{"formula": "SrRuHgH6", "sg": "R3m", "xc": "OFR2", "computed band gap [eV]": 2.21}
{"formula": "SrCaGaSbO₆", "sg": "I4̄", "xc": "r2SCAN meta-GGA", "highest zone-centre vibration of the computed cell [cm⁻¹]": 783.2}